With MACE-MPA-0 (machine-learned potential), we obtain for TiTe (space group Pnma) a max. Γ phonon freq. (computed cell) of 208.8 1/cm. With PBEsol+D3(BJ), we obtain for CdN$_2$F$_2$ (space group C2/m) (remark: doubtful: the result may have an error that comes from the set-up or the analysis) a max. Γ phonon freq. (computed cell) of 2307 1/cm. With r2SCAN meta-GGA, we obtain for CuCN$_2$ (space group Cmcm) (keeping the NiCN$_2$ lattice) (remark: doubtful: the cells may be in different spin or electronic states, so their differences needn't come from the stated change) a max. Γ phonon freq. (computed cell) of 1993 1/cm. With r2SCAN meta-GGA, we obtain for BeMn3Se4 (space group Cm) a max. Γ phonon freq. (computed cell) of 502.9 1/cm and a highest spin moment of any atom of 4.345 μ_B.